Calculated properties

We ran r2SCAN on CsGeB₃O₇ (Pna2₁, no. 33) (remark: signs depend on the cell's orientation) and found that its second-harmonic coefficient (d33) is 1.28 pm/V, its second-harmonic coefficient (d32) is -0.81 pm/V and its second-harmonic coefficient (d31) is -0.36 pm/V.

We ran r2SCAN on La₃Bi₅O₁₂ (I4̄3m, no. 217) (remark: signs depend on the cell's orientation) and found that its second-harmonic coefficient (d14) is 4.02 pm/V.

When C₄H₁₂BKO₁₂Sr (P1, no. 1) is calculated with r2SCAN (remark: signs depend on the cell's orientation), the second-harmonic coefficient (d31) is 0.43 pm/V, the second-harmonic coefficient (d14) is -0.36 pm/V, the second-harmonic coefficient (d32) is 0.29 pm/V, the second-harmonic coefficient (d22) is -0.27 pm/V, the second-harmonic coefficient (d13) is -0.18 pm/V and the second-harmonic coefficient (d23) is 0.12 pm/V.

When Au₂(SeO₃)₂(SeO₄) (Cmc2₁, no. 36) is calculated with r2SCAN (remark: signs depend on the cell's orientation), the second-harmonic coefficient (d31) is 3.16 pm/V, the second-harmonic coefficient (d32) is 2.58 pm/V and the second-harmonic coefficient (d33) is -1.20 pm/V.